formula  space group  system  method  maximum single-axis long-lived local moment of the paramagnetic phase from DMFT [Bohr magnetons]  largest instantaneous local magnetic moment along one axis from DMFT [Bohr magnetons]
K2MgFeF6  Immm  double counting: following, kelvin: 600  PBEsol+DMFT at 600 K, paramagnetic  3.9  3.93